* Ru2Al3 (I4/mmm), Ru migration by the vacancy mechanism, self-diffusion, rich limits set by the pure elements or spontaneous vacancies, ignoring other compounds: RPBE on r2SCAN geometries (remark: the same calculation in r2SCAN missed its lab check; diffusion in real samples may be far faster) activation energy of diffusion with equilibrium vacancies, Ru-rich 5.18 eV, activation energy of diffusion with equilibrium vacancies, Al-rich 3.50 eV
* Ti3SiC2 (P63/mmc), In migration by the vacancy mechanism, on Si's site, paired with a vacancy of Si: r2SCAN meta-GGA (remark: this method missed its lab check; diffusion in real samples may be far faster) Q with thermal equilibrium vacancies (relative to bulk Si) 2.98 eV
* CTa (No. 225), vacancy-mediated migration of K, Ta-substitutional, in a pair with V_Ta, rich limits at Δμ<sub>i</sub> = 0 or zero vacancy formation energy, whichever is reached first, without other compounds: optB86b-vdW on r2SCAN geometries (remark: the same calculation in r2SCAN missed its lab check; diffusion in real samples may be far faster) activation energy of diffusion with equilibrium vacancies, Ta-rich 8.55 eV, activation energy of diffusion with equilibrium vacancies, C-rich 7.95 eV
* ZrC (Fm-3m), Fe migration by the vacancy mechanism, on C's site, paired with a vacancy of C, rich limits set by the pure elements or spontaneous vacancies, ignoring other compounds: r2SCAN meta-GGA (remark: this method missed its lab check; diffusion in real samples may be far faster) activation energy of diffusion with equilibrium vacancies, Zr-rich 2.21 eV, activation energy of diffusion with equilibrium vacancies, C-rich 3.35 eV
* Al<sub>3</sub>Nb (No. 139), vacancy-mediated migration of W, solute W substituted for Al plus an Al vacancy as the starting pair, whose minimum-energy configuration has W on the Nb site, rich conditions bounded by the pure elements or by vacancies forming spontaneously, ignoring competing phases: PBEsol on r2SCAN geometries (remark: the same calculation in r2SCAN missed its lab check; an upper bound; diffusion in real samples may be far faster) activation energy of diffusion with equilibrium vacancies, Nb-rich 2.30 eV, activation energy of diffusion with equilibrium vacancies, Al-rich 2.87 eV
* RhAl (Pm-3m), Ru migration by the vacancy mechanism, starting from Ru on Al's site and a vacancy of Al, whose lowest pair has Ru moved to Rh's site, rich limits set by the pure elements or spontaneous vacancies, ignoring other compounds: PBEsol on r2SCAN geometries (remark: the same calculation in r2SCAN missed its lab check; an upper bound; diffusion in real samples may be far faster) activation energy of diffusion with equilibrium vacancies, Rh-rich 2.10 eV, activation energy of diffusion with equilibrium vacancies, Al-rich 4.03 eV
* AlMo<sub>3</sub> (No. 223), vacancy-mediated migration of In, Mo-substitutional, in a pair with V_Mo, rich limits at Δμ<sub>i</sub> = 0 or zero vacancy formation energy, whichever is reached first, without other compounds: PBEsol on r2SCAN geometries (remark: the same calculation in r2SCAN missed its lab check; an upper bound; diffusion in real samples may be far faster) activation energy of diffusion with equilibrium vacancies, Mo-rich 5.81 eV, activation energy of diffusion with equilibrium vacancies, Al-rich 5.49 eV
* Mo (No. 229), vacancy-mediated migration of La, Mo-site substitutional–vacancy pair, vacancy also on the Mo site: optB86b-vdW on r2SCAN geometries (remark: the same calculation in r2SCAN missed its lab check on differences between solutes) E<sub>a</sub> for diffusion, equilibrium c<sub>v</sub> 3.75 eV, Q at fixed vacancy concentration 0.85 eV
* Pd<sub>2</sub>Si (No. 189), vacancy-mediated migration of Pt, Pd-substitutional, in a pair with V_Pd, rich limits at Δμ<sub>i</sub> = 0 or zero vacancy formation energy, whichever is reached first, without other compounds: RPBE on r2SCAN geometries (remark: the same calculation in r2SCAN missed its lab check; diffusion in real samples may be far faster) activation energy of diffusion with equilibrium vacancies, Pd-rich 2.32 eV, activation energy of diffusion with equilibrium vacancies, Si-rich 1.33 eV
* W2C (P-31m), Mn migration by the vacancy mechanism, on W's site, paired with a vacancy of W, rich limits set by the pure elements or spontaneous vacancies, ignoring other compounds: r2SCAN meta-GGA (remark: this method missed its lab check; a lower path may be missing; diffusion in real samples may be far faster) activation energy of diffusion with equilibrium vacancies, W-rich 4.11 eV, activation energy of diffusion with equilibrium vacancies, C-rich 4.07 eV
* Ti2AlN (P63/mmc), K migration by the vacancy mechanism, on Al's site, paired with a vacancy of Al: RPBE on r2SCAN geometries (remark: the same calculation in r2SCAN missed its lab check; diffusion in real samples may be far faster) Q with thermal equilibrium vacancies (relative to bulk Al) 3.28 eV
* AlOs (No. 221), vacancy-mediated migration of Li, Os-substitutional, in a pair with V_Os, rich limits at Δμ<sub>i</sub> = 0 or zero vacancy formation energy, whichever is reached first, without other compounds: PBEsol on r2SCAN geometries (remark: the same calculation in r2SCAN missed its lab check; an upper bound; diffusion in real samples may be far faster) activation energy of diffusion with equilibrium vacancies, Os-rich 4.14 eV, activation energy of diffusion with equilibrium vacancies, Al-rich 3.43 eV
* Si<sub>2</sub>Ta (No. 180), vacancy-mediated migration of Pd, Ta-substitutional, in a pair with V_Ta, rich limits at Δμ<sub>i</sub> = 0 or zero vacancy formation energy, whichever is reached first, without other compounds: RPBE on r2SCAN geometries (remark: the same calculation in r2SCAN missed its lab check; an upper bound; diffusion in real samples may be far faster) activation energy of diffusion with equilibrium vacancies, Ta-rich 7.96 eV, activation energy of diffusion with equilibrium vacancies, Si-rich 6.62 eV
* Al<sub>3</sub>Ti (No. 139), vacancy-mediated migration of Re, solute Re substituted for Al plus an Al vacancy as the starting pair, whose minimum-energy configuration has Re on the Ti site, rich conditions bounded by the pure elements or by vacancies forming spontaneously, ignoring competing phases: optB86b-vdW on r2SCAN geometries (remark: the same calculation in r2SCAN missed its lab check; diffusion in real samples may be far faster) activation energy of diffusion with equilibrium vacancies, Ti-rich 2.63 eV, activation energy of diffusion with equilibrium vacancies, Al-rich 3.17 eV
* Cu (No. 225), vacancy-mediated migration of Sc, Cu-site substitutional–vacancy pair, vacancy also on the Cu site: PBEsol on r2SCAN geometries (remark: the same calculation in r2SCAN missed its lab check on differences between solutes) E<sub>a</sub> for diffusion, equilibrium c<sub>v</sub> 1.71 eV, Q at fixed vacancy concentration 0.46 eV